Calculated properties

According to transition-state theory on HSE06-D3(BJ)//r2SCAN+rVV10, the reaction C6H11* + H2 → C6H12 + H* at a full inhibitor layer of 3-hexyne (bound by hexyne + H* → C6H11*; 2.8 per nm²) on Cu2O(100) with 5.6 bridging OH per nm² (a model of copper's native oxide) (1.43 nm² cell, gas at 10 Pa) (remark: r2SCAN+rVV10 missed its lab check on layers' densities and losses; a spin crossing wasn't calculated; with estimated vibrations) has a log10 of the rate constant of the reaction from the adsorbed state in s⁻¹ (250 °C) of -12.7.
At the r2SCAN level, Si replacing Al at the coincidence heterointerface of Al3Sc(111) and the N-terminated (111) face of TiN (areal solute density 1/0.87 nm⁻², commensurate 1:4 surface cells, θ = 0°, ε(TiN) = -3.4%, -3.4%) (remark: this method missed its lab check; an idealized interface, with no sites tried inside the TiN; the conductor would break within itself first) shows a Rice-Wang change in the work of separation per solute atom (negative if embrittling) (solute on the Al3Sc fracture surface) of -0.40 eV and a change in the work of separation per area (solute on the Al3Sc fracture surface) of -0.07 J/m².
According to r2SCAN+rVV10//rev-vdW-DF2, CH3CN adsorbed on TiN(100) exposing both N and Ti atoms (remark: the same calculation in rev-vdW-DF2 missed its lab check on binding energies) has a harmonic free energy of adsorption at 10 Pa (200 °C) of 0.36 eV, a harmonic free energy of adsorption at 10 Pa (300 °C) of 0.58 eV and a harmonic free energy of adsorption at 10 Pa (400 °C) of 0.79 eV.
At the PBEsol on HSE06 geometries level, a C_i-F_i pair in diamond cubic Si in No. 227 (charge 0, spin 1/2, about Cs symmetry, nucleus: Si with 4 Si at 2.30 to 2.37 Å, 3.4 Å from the atom with the most spin, mean of 2 alike) (remark: sensitive to the k-mesh) shows a net spin on the atom (in its Voronoi cell) of 0.028 electrons.
According to rev-vdW-DF2, CH3CH2OH adsorbed on the W (110) facet (remark: this method missed its lab check) has an adsorption energy (negative if bound) of -0.97 eV and a formation energy (against CH4(g), H2O(g) and H2(g)) of 0.70 eV.
At the r2SCAN level, a-Al2O3/a-SiO2 interface with a nearby oxygen vacancy (a-SiO2 side, 4.5 Å from interface 2, site with 2 Si nearest neighbors) (remark: one site in one model; not converged with the cell's size; the same calculation in HSE06 missed its lab check) shows a transition level above valence band of amorphous Al2O3 (+2/0) of 2.16 eV.
At the rev-vdW-DF2//r2SCAN+rVV10 level, the reaction HfCp2Me2 → Hf(C5H5)Me2* + C5H5* (HfCp2Me2 = bis(cyclopentadienyl)dimethylhafnium) on bare Pt(111) (1.07 nm² cell) (remark: r2SCAN+rVV10 missed its lab check on barriers; a higher saddle may lie on the way; its electronic state is in doubt) shows a transition-state energy (relative to the separated reactants) of -1.53 eV.
At the RPBE level, a regular In-O bond near the interface of amorphous Al2O3 on amorphous InGaZnO4 (2.0 Å into the amorphous InGaZnO4 from interface 1, total charge 0, reaction: In-O + NH3 → In-NH2 + H-O) (remark: one path at one site in one model; the bonds that change differ from those named; an end point may not be fully relaxed; not checked against measurements) shows an energy of the initial state relative to the neutral site alone and NH3 in the gas of 1.13 eV.
At the r2SCAN + Boltzmann transport with a constant mean free path level, orthorhombic IrLu3 in No. 62 (r2SCAN-optimized geometry with lattice parameters c < a < b) (remark: not checked against measurements) shows a transverse orbital magnetoresistance Δρ/ρ (averaged over three axes, with field times mean free path at 100 T nm) of 4.5 %, a transverse orbital magnetoresistance Δρ/ρ (averaged over three axes, with field times mean free path at 1000 T nm) of 92 %, a longitudinal orbital magnetoresistance Δρ/ρ (averaged over three axes, with field times mean free path at 100 T nm) of 1.9 % and a longitudinal orbital magnetoresistance Δρ/ρ (averaged over three axes, with field times mean free path at 1000 T nm) of 31 %.
According to PBE0-D3(BJ)//ωB97X-D3(BJ), the gas-phase dissociative ionization e⁻ + Rh(acac)(C4H6) → Rh(C4H6) + acac⁺ (rearranged) + 2 e⁻ (acac: acetylacetonato, ligand: butadiene) (remark: not checked against measurements) has a thermochemical threshold energy at 0 K of 12.66 eV.
At the DD-RSH-CAM level, Be_Mg in cubic MgO in No. 225 shows a zero phonon line (electron capture at charge +1) of 6.85 eV, a relaxation energy (electron capture at charge +1) of 1.53 eV, a mean phonon energy (electron capture at charge +1) of 70 meV, a lower bound on the Huang Rhys factor (electron capture at charge +1) of 22.0, a classical barrier to nonradiative capture (electron capture at charge +1) of 4.63 eV and an emission peak if radiative (electron capture at charge +1) of 5.32 eV.
According to PBEsol, the band of the antisymmetric C-H stretch of CH3 bonded to O (16 modes per cell) on α-cristobalite SiO2(101) with 4.9 OCH3 per nm² (1.6 nm² cell) (remark: not checked against measurements; rough, from few k-points) has an infrared intensity (per cell, summed over both in-plane directions) of 270 km/mol.
According to a collision-limit estimate on ωB97M-V//PBE0-D3(BJ), the gas-phase reaction ZnMe2(NMe3) → ZnMe2 + NMe3 (remark: not checked against measurements; at the collision or kT/h limit) has a log10 of an upper bound on the high-pressure rate constant in s⁻¹ (300 °C) of 13.1.
According to HSE06 on r2SCAN+rVV10 geometries, Ge-alloyed polar Pca2₁ Hf0.5Zr0.5O2 with Ge on 6.25% of cation sites (Hf15Zr15Ge2O64 SQS (one configuration), (111) film strained biaxially by +1%, collective polarization reversal with role reversal of polar and spacer layers) (remark: not checked against measurements; may be too low, as this method's own top may lie elsewhere; another path to the same state is lower) has a switching barrier of 11.4 meV per formula unit.
At the LC-ωPBE-D3(BJ)/SMD//B3LYP-D4 level, the wet-etch step in which aqueous F⁻ breaks the Ge-Si bond of the SiGe cluster model Ge(GeH3)2(OH)-SiH3 (3 extra explicit H2O, [etchant] = 1 M, direct route, no adduct) (remark: this method missed its lab check; no saddle was found, so a constrained structure stands in for it) shows a Gibbs energy of the first transition state relative to the separated reactants (Ge-F forms and Ge-Si breaks, 25 °C) of 155.7 kJ/mol.
At the ωB97M-V/C-PCM//B3LYP-D4 level, the Si(NHSiH3)(OSiH3)(OH)-NHSiH3 + HF2⁻ reaction in water (Si–N cleavage, silicon oxynitride cluster model) (explicit solvation by 3 further H2O, 1 mol dm⁻³ etchant, by an associative mechanism) (remark: this method missed its lab check; the change with temperature is unreliable; ωB97M-V's Si-N barriers are far below those from measured etch rates) shows a log10 of the Eyring rate per bond in s⁻¹ (80 °C, 1 mol/L of etchant) of 3.5.
According to DD-PBE0, amorphous gallium zinc oxide (Ga:Zn = 5:1 in atomic ratio) with interstitial hydrogen (mean across samples, E_F at CBM, reservoir ½H2) (remark: a learned potential made the glass; not checked against measurements) has a formation energy at the most stable site (charge +1) of 0.17 eV and a formation energy at the most stable site (charge -1, counting only the hydride at -1) of -0.31 eV.
According to r2SCAN, a Zn atom (bonded to 4 O; 2.44 Å from the defect) at interstitial H (charge -1; as a hydroxyl; nearest metals Zn at 2.4 Å, Zn at 2.4 Å, Zn at 2.4 Å, Ga at 2.9 Å and Zn at 2.9 Å) in amorphous Ga-Zn-O with Ga:Zn = 1:5 (remark: not checked against measurements; a learned potential made the glass; metals trap two of the electrons, and in HSE06 such forms are almost never as stable as charge +1; without the cell's charged background, about 0.2 eV higher per unit of positive charge; with the core hole its sign may differ) has an initial-state Zn 1s binding-energy shift (relative to its element's mean in the defect-free film) of 0.37 eV and an initial-state Zn 1s binding-energy shift (relative to the same atom without the defect) of 0.52 eV.
At the DD-PBE0 level, interstitial H in amorphous InGaZnO4 of low density (4.75 g/cm³) (168-atom sample no. 3, Fermi level at the conduction band minimum, against ½H2) (remark: a learned potential made the glass; the activation energy is too high, to judge by measurements) shows a lowest formation energy plus long-range migration barrier (charge +1) of 1.27 eV.
At the r2SCAN+rVV10 level, tetrakis(dimethylamido)hafnium adsorbed on a full inhibitor layer of aniline (bound by aniline + OH* → C6H6N* + H2O; 2.3 per nm²), less one molecule per cell, on hydroxylated m-ZrO2(-111) slab carrying 4.5 bridging OH per nm² (1.33 nm² periodic slab model) shows a shortest distance from the molecule's N to the surface's H of 2.11 Å, a height of the precursor's Hf above the undisturbed layer's top heavy atom of 0.5 Å and a net Bader charge of the adsorbed molecule of 0.05 e.
According to r2SCAN, V_N in wurtzite GaN in No. 186 (in the q = +1 charge state) (remark: such values missed their lab check) has an initial-state N 1s binding-energy shift from the perfect crystal (mean over 9 atoms 3.2 Å from the defect's centre, the lower in value of 2 sorts there) of 0.51 eV and an initial-state N 1s binding-energy shift from the perfect crystal (mean over 3 atoms 3.2 Å from the defect's centre, the higher in value of 2 sorts there) of 0.56 eV.
According to r2SCAN+rVV10, O at the coherent Cu(111)–2 ML h-BN interface (site of lowest segregation energy, one solute atom per 0.66 nm², near-coincidence match of 1:1 surface cells, in-plane rotation 0°, misfit accommodated by straining BN 0.7% and 0.7%) (remark: an idealized interface, with no sites tried inside the BN) has a shortest O-B distance from the solute of 1.55 Å, a shortest O-Cu distance from the solute of 1.93 Å, a Bader charge of the O solute of -1.28 e and a Voronoi volume of the O solute of 9.6 Å³.
At the PBE0-D3(BJ) level, the gas-phase reaction CuCl(NCMe) → CuCl + MeCN (NCMe: acetonitrile) shows a Cu-N distance to the leaving ligand in the reactant of 1.811 Å, a total Wiberg-Mayer bond order to the leaving ligand of 0.38, a relaxed force constant of the bond that breaks of 211 N/m, a Bader charge on the leaving ligand in the reactant of 0.04 e and an electronic dissociation energy to unrelaxed fragments of 179 kJ/mol.
At the ωB97X-D3(BJ) level, gaseous Al(NH3)⁻ (triplet, in loosely held pieces, anion of: amminealuminium) shows a zero-point energy of 0.970 eV, a lowest harmonic wavenumber of 99 cm-1 and a highest harmonic wavenumber of 3591 cm-1.